HSE run on wurtzite AlN (P63mc), Be on Al's site next to Si on Al's site, charge +1, spin 1/2, about Cs symmetry, nucleus: Al with 4 N at 1.87 to 1.90 Å, 1.89 Å from the atom with the most spin, mean of 2 alike (remark: the isotropic part lacks core polarization) finished: smallest-magnitude principal value of the ²⁷Al hyperfine tensor = -25.3 MHz, intermediate-magnitude principal value of the ²⁷Al hyperfine tensor = -28.0 MHz, principal ²⁷Al hyperfine coupling of largest magnitude = -28.7 MHz
HSE run on alpha-Al2O3, hafnium dopant on an aluminum site paired with a hafnium dopant on an aluminum site, charge +1, spin 1/2, about D3 symmetry, nucleus: Al with 6 O at 1.84 to 1.97 Å, 3.27 Å from the atom with the most spin, mean of 6 alike (remark: the isotropic part lacks core polarization) finished: smallest-magnitude principal value of the ²⁷Al hyperfine tensor = 0.29 MHz, intermediate-magnitude principal value of the ²⁷Al hyperfine tensor = 0.45 MHz, principal ²⁷Al hyperfine coupling of largest magnitude = 1.26 MHz